First-principles data

Q: What does r2SCAN give for Li2 O3 Pb1 (C2/m, #12)?
A: The E_form is -1.6 eV/atom.

Task: estimate the r2SCAN+rVV10 result for Fe2 P2 Sr1 (I4/mmm, #139).
Answer: E_form -0.8 eV/atom

Q: What does r2SCAN give for BaCuTeF (P4/nmm)?
A: The E_form is -2.1 eV/atom.

Task: estimate the r2SCAN+rVV10 result for Br2 Cl2 Zr1 (Cmmm, #65).
Answer: E_form -1.8 eV/atom

Experiment gives NbS2 (phase not stated) a formation enthalpy of -356 kJ/mol (298.15 K).
Task: estimate the r2SCAN result for 1T-NbS2.
Answer: E_form -1.2 eV/atom

Task: estimate the r2SCAN+rVV10 result for Ca1 In2 P2 (P63/mmc, #194).
Answer: E_form -0.8 eV/atom

Q: What does r2SCAN give for Al3 B16 Li9 (R-3m, #166)?
A: The E_form is -0.2 eV/atom.

Q: What does r2SCAN+rVV10 give for Ba3 O4 Pb1 (R3m, #160)?
A: The E_form is -2.5 eV/atom.

Q: What does r2SCAN give for Ba3 In2 Mo1 O9 (P-3m1, #164)?
A: The E_form is -2.5 eV/atom.

Task: estimate the r2SCAN result for Li7Cu4Si4 (P-43m).
Answer: E_form -0.2 eV/atom

Experimentally, Na2SeO4 (Fddd) has a formation enthalpy of -254 kcal/mol (298 K).
Q: What does r2SCAN give for Na2SeO4 (Fddd)?
A: The E_form is -1.5 eV/atom.

Task: estimate the r2SCAN result for Be1 O4 Pb3 (P63, #173).
Answer: E_form -1.7 eV/atom

Task: estimate the r2SCAN result for K4AgGaS4 (I222).
Answer: E_form -1.2 eV/atom

Q: What does r2SCAN+D4 give for Au1 Cu1 H2 S2 (Cmme, #67)?
A: The E_form is -0.1 eV/atom.

Q: What does r2SCAN give for B1 Ge1 Sc1 (I41md, #109)?
A: The E_form is -0.5 eV/atom.

When HgSe (F-43m) is measured, the formation enthalpy is -10.35 kcal/mol (298 K).
Q: What does r2SCAN+rVV10 give for zinc-blende HgSe?
A: The E_form is -0.2 eV/atom.

Q: What does r2SCAN give for B4 Cd1 Li4 (P-3m1, #164)?
A: The E_form is -0.2 eV/atom.

Task: estimate the r2SCAN result for SrGa2Te4 (I422).
Answer: E_form -0.9 eV/atom

In the lab, LiAlSi2O6 (C2/c) shows a formation enthalpy of -3.1558 eV/atom (spodumene, 298 K).
Q: What does r2SCAN give for α-LiAlSi2O6?
A: The E_form is -3.0 eV/atom.

Q: What does r2SCAN give for Cd5(BO3)3I (Cm)?
A: The E_form is -1.8 eV/atom.

Task: estimate the r2SCAN result for Ca1 H1 Pd1 (Pmma, #51).
Answer: E_form -0.6 eV/atom

Task: estimate the r2SCAN result for LiAu (I41/amd).
Answer: E_form -0.5 eV/atom

Task: estimate the r2SCAN result for Ac1 Na1 S2 (R-3m, #166) (no spin).
Answer: E_form -2.1 eV/atom

Task: estimate the r2SCAN result for Cu6 P1 (P4/mmm, #123).
Answer: E_form 0.0 eV/atom